Formula; Space group; Functional; Atomic volume [Å^3/atom]
Ba₄BiSe₃; Pm3̄m; r2SCAN+rVV10; 38.4
RuIr₂Zn₉; R3̄m; r2SCAN; 13.6
Er₃Sb₅O₁₂; I4̄3m; r2SCAN; 15.3
ThSb3N; P4/nmm; PBEsol; 25.0